In interstitial near the amorphous Al2O3/amorphous InGaZn4O7 interface (4.6 Å into the amorphous Al2O3 from interface 1, bonded to 5 O at charge +3, bonded to 1 Al + 3 O at charge +1) was studied in TASK (remark: one site in one model; shallow levels aren't counted; includes a wider rearrangement of the stack), where its most stable defect charge state with the Fermi energy at the amorphous InGaZn4O7 valence-band edge equals 3 e and its q(E_F = E_CBM), a-InGaZn4O7 equals 1 e.